Computed values

YSc2InN4 (space group I-4m2), Si substituting for N (next to 2 In, 3 Sc and 1 Y), 1 in 16 by GGA-PBE (remark: doubtful) → total spin moment per cell 0.332 μ_B, maximum atom-resolved spin moment 0.060 μ_B